Calculated properties

When TaZr<sub>2</sub>C<sub>2</sub>N (P3m1) is calculated with r²SCAN, the near-Fermi-level density of states (DOS, window half-width ≈ 0.4 eV) is 0.267 states/eV per atom.